GGA-PBEsol gives a neutral In vacancy (site 2 of 2) in InGa3Sb4 (space group R3m) (48-atom cell) an average outward displacement of the defect's nearest neighbors of -0.519 Å and a maximum displacement of a host atom from its unrelaxed position of 0.540 Å.

r²SCAN gives a neutral Mo-on-Nb antisite (site 1 of 4) in Nb7Mo (space group P4/mmm) (32-atom cell) an average outward displacement of the defect's nearest neighbors of -0.036 Å and a maximum displacement of a host atom from its unrelaxed position of 0.036 Å.

r²SCAN predicts that a neutral Al-on-B antisite in Ga₄AlBP₆ (space group P3m1, No. 156) (cell size N_atoms = 48) (remark: doubtful: the result may have an error that comes from the set-up or the analysis) has an average outward displacement of the defect's nearest neighbors of 0.251 Å.

GGA-PBEsol gives a neutral La-on-Pt antisite (site 1 of 3) in ordered LaPt₂Sn₀.₅Si₁.₅ (space group P-4m2, No. 115) (cell size N_atoms = 30) an average outward displacement of the defect's nearest neighbors of 0.343 Å and a maximum displacement of a host atom from its unrelaxed position of 0.349 Å.